At the hybrid DFT (HSE06) level, Ba2BiSnS5 (#36) shows a theoretical band gap with SOC of 0.00 eV.
At the DFT (r2SCAN) level, Co2PdPt9 (P4/mmm) shows a theoretical band gap with SOC of 0.00 eV.
According to DFT (r2SCAN), Sc2Zr3TaN6 (C2/m) has a theoretical band gap with SOC of 0.00 eV.
According to DFT (r2SCAN), Na4PaHf3S8 (R-3m) has a theoretical band gap with SOC of 0.00 eV.
According to DFT (r2SCAN), Hf6NiRu5 (#71) has a theoretical band gap with SOC of 0.00 eV.
According to hybrid DFT (HSE06), FrInSe (#63) has a theoretical band gap with SOC of 0.00 eV.
At the hybrid DFT (HSE06) level, BaHf4Te8 (R-3m) shows a theoretical band gap with SOC of 0.00 eV.
At the DFT (r2SCAN) level, La2IrPdGe4 (#38) shows a theoretical band gap with SOC of 0.00 eV.
According to DFT (r2SCAN), SrLaPt2 (#38) has a theoretical band gap with SOC of 0.00 eV.
At the r²SCAN+rVV10 level, Ba3AsAt2 (#12) shows a theoretical band gap with SOC of 0.00 eV.
At the DFT (r2SCAN) level, AcCmV2O8 (#119) shows a theoretical band gap with SOC of 2.36 eV.
At the DFT (r2SCAN) level, CaMgPtSn (#38) shows a theoretical band gap with SOC of 0.00 eV.
According to r²SCAN+rVV10, LaZnBi2 (#139) has a theoretical band gap with SOC of 0.00 eV.
According to DFT (r2SCAN), Ti3Ni2IrAl3 (#189) has a theoretical band gap with SOC of 0.00 eV.
At the DFT (r2SCAN) level, Hf2Ni2Cu3 (#12) shows a theoretical band gap with SOC of 0.00 eV.
According to DFT (r2SCAN), Ni5SiBi (#123) has a theoretical band gap with SOC of 0.00 eV.
According to DFT (r2SCAN), Ca3Zr2TaN6 (#12) has a theoretical band gap with SOC of 0.00 eV.
According to DFT (r2SCAN), PtInTe (#29) has a theoretical band gap with SOC of 0.00 eV.
According to DFT (r2SCAN), Ra5HO4 (#12) has a theoretical band gap with SOC of 0.00 eV.
At the r²SCAN+rVV10 level, Na4TbY3Te8 (#166) (remark: 4f levels left out) shows a theoretical band gap with SOC of 1.16 eV.
According to DFT (r2SCAN), LiCm(CN2)2 (#11) has a theoretical band gap with SOC of 3.07 eV.
At the r²SCAN+rVV10 level, Sn4BiSb (#47) shows a theoretical band gap with SOC of 0.00 eV.
At the DFT (r2SCAN) level, La2W2N5H (Amm2) shows a theoretical band gap with SOC of 0.00 eV.
At the DFT (r2SCAN) level, Ti4Ta2Nb2Mo (P-1) shows a theoretical band gap with SOC of 0.00 eV.
According to hybrid DFT (HSE06), Ta4CSe5 (#12) has a theoretical band gap with SOC of 0.00 eV.
According to DFT (r2SCAN), Ca2Co2Sn2C (#12) has a theoretical band gap with SOC of 0.00 eV.
At the DFT (r2SCAN) level, Ti2IrGa (#216) shows a theoretical band gap with SOC of 0.00 eV.
At the DFT (r2SCAN) level, Ba2CaAu4Ga3 (#115) shows a theoretical band gap with SOC of 0.00 eV.
According to DFT (r2SCAN), CoCuSn4 (P4/mmm) has a theoretical band gap with SOC of 0.00 eV.
At the DFT (r2SCAN) level, Ag2Au (#8) shows a theoretical band gap with SOC of 0.00 eV.
At the DFT (r2SCAN) level, Sr2IrZn3Sn4 (#115) shows a theoretical band gap with SOC of 0.00 eV.
According to hybrid DFT (HSE06), In2SnGeP4 (#42) has a theoretical band gap with SOC of 0.00 eV.